Computed values

Task: estimate the r2SCAN on HSE06 geometries result for Ti_i in 4H-carborundum (space group P63mc) (4H polytype, charge +2, spin 1, about C3v symmetry, nucleus: Si with 4 C at 1.88 Å, 3.95 Å from the atom with the most spin, mean of 3 alike) (remark: the isotropic part lacks core polarization).
Answer: isotropic hyperfine constant a(²⁹Si) 4.61 MHz and anisotropic HF interaction constant b for ²⁹Si (defined by A∥ = a + 2b) 0.19 MHz

Task: estimate the r2SCAN on HSE06 geometries result for Hf_i in diamond cubic elemental silicon (space group Fd-3m) (charge +2, spin 1, about C3v symmetry, nucleus: Si with 4 Si at 2.35 to 2.36 Å, 5.96 Å from the atom with the most spin, mean of 3 alike) (remark: the ground state is unsure; the isotropic part lacks core polarization).
Answer: isotropic hyperfine constant a(²⁹Si) -7.19 MHz and anisotropic HF interaction constant b for ²⁹Si (defined by A∥ = a + 2b) -0.34 MHz

Task: estimate the DD-PBE0 on HSE06 geometries result for C_O-Cu_i in alpha-quartz silicon(IV) oxide (space group P3221) (charge +1, spin 1, about C1 symmetry, nucleus: Si with 3 O at 1.60 to 1.68 Å and 1 C at 1.79 Å, 1.79 Å from the atom with the most spin) (remark: the ground state is unsure; the isotropic part lacks core polarization).
Answer: isotropic hyperfine constant a(²⁹Si) 28.9 MHz and anisotropic HF interaction constant b for ²⁹Si (defined by A∥ = a + 2b) -1.27 MHz

Q: What does PBEsol on HSE06 geometries give for V_Si in beta-trisilicon tetranitride (charge -3, spin 1/2, about Cs symmetry, nucleus: Si with 4 N at 1.66 to 1.74 Å, 1.66 Å from the atom with the most spin) (remark: the isotropic part lacks core polarization)?
A: The isotropic hyperfine constant a(²⁹Si) is 18.6 MHz and the anisotropic HF interaction constant b for ²⁹Si (defined by A∥ = a + 2b) is -1.79 MHz.